DFT results

Calculations on a Zn atom (neighbours O at 1.95, 2.03, 2.04, 2.09 and 2.30 Å; nearest metal Zn at 2.76 Å; 5.06 Å from the defect) at an O vacancy holding one H (charge 0; as H on metal; the missing O was bonded to 1 In, 1 Ga and 1 Zn; nearest metals Ga at 2.0 Å, In at 2.0 Å, Zn at 2.1 Å, Zn at 2.8 Å and Ga at 3.0 Å) in amorphous InGaZnO4 (cooled at 3 K/ps) with r²SCAN (remark: a learned potential made the glass; it may ionize in a larger cell; this form is never the stable one in HSE06) yield a net s spin on the atom (in its PAW sphere) of 0.007 electrons, a net p spin on the atom (in its PAW sphere) of 0.004 electrons and a net d spin on the atom (in its PAW sphere) of 0.001 electrons.